First-principles data

When AgCuHgGeS4 [I-4] is calculated with HSE06, the energy of formation is -0.34 eV/atom.
When LaCuF₄ [P4/mmm] is calculated with WC, the mean electron mass is 0.59 m_e.
When PbTi₄O₉ [C2] is calculated with SG4, the volume is 13.5 Å³/atom.
When HfSn₃S₅Te₃ [P3m1] is calculated with mBEEF, the density of states within about 0.4 eV of the Fermi level is 0.219 states/eV per atom.